Crystal  Symmetry  Functional  Remark  Mixing energy relative to Pb₄SeTe₃ and Pb₄SeS₃ in the Cmmm structure [meV atom⁻¹]
orthorhombic Pb₄SeTe₂S  Cmmm  AM05  doubtful: the cell and its end members may not have kept one structure  50.93